rhombohedral MgLi₄O₃ (#166) was studied in r²SCAN, where its density equals 2.52 g/cm³, its energy above competing phases equals 27 meV/atom and its cohesive energy equals 4.27 eV/atom.

hexagonal W₃TiHf₂ (#194) was studied in r²SCAN, where its density equals 14.61 g/cm³, its energy above competing phases equals 48 meV/atom, its cohesive energy equals 6.97 eV/atom and its states at Fermi level equals 0.91 per eV per atom.

Within r²SCAN, triclinic Rb₂TeBrClF₄ (#2) is found to have a density of 3.63 g/cm³, an energy above competing phases of 26 meV/atom and a cohesive energy of 3.32 eV/atom.

Within r²SCAN, AuTi15O32 (P-1) is found to have a density of 4.68 g/cm³, an energy above competing phases of 43 meV/atom and a cohesive energy of 6.51 eV/atom.

Within GGA-PBEsol, orthorhombic RhRe (#51) is found to have a density of 17.32 g/cm³, an energy above competing phases of -18 meV/atom and a states at Fermi level of 0.50 per eV per atom.

Within r²SCAN, tetragonal Ga₃Sc₂Dy₃O₁₂ (#142) is found to have a density of 6.70 g/cm³ and an energy above competing phases of 128 meV/atom.

tetragonal La₅Te₄ (#87) was studied in r²SCAN, where its density equals 6.06 g/cm³, its energy above competing phases equals 87 meV/atom, its cohesive energy equals 4.74 eV/atom and its states at Fermi level equals 0.82 per eV per atom.

Within r²SCAN, Li7Sr8Mg3Ga8Al14N31 (P1) is found to have a density of 4.25 g/cm³, an energy above competing phases of 36 meV/atom and a cohesive energy of 4.63 eV/atom.

Within r²SCAN, Nd2Ni2Sn (Immm) is found to have a density of 8.16 g/cm³, an energy above competing phases of 39 meV/atom and a states at Fermi level of 0.65 per eV per atom.

Within r²SCAN, rhombohedral Ir₄Sb₃Te₅ (#146) is found to have a density of 10.93 g/cm³, an energy above competing phases of 32 meV/atom, a cohesive energy of 4.37 eV/atom and a states at Fermi level of 0.34 per eV per atom.

ThPt5Si (P4/mmm) was studied in r²SCAN, where its density equals 16.86 g/cm³, its energy above competing phases equals 21 meV/atom, its cohesive energy equals 6.54 eV/atom and its states at Fermi level equals 0.27 per eV per atom.

monoclinic Sr₅O₄ (#12) was studied in r²SCAN+rVV10, where its density equals 4.67 g/cm³, its energy above competing phases equals 95 meV/atom, its cohesive energy equals 4.96 eV/atom and its states at Fermi level equals 0.07 per eV per atom.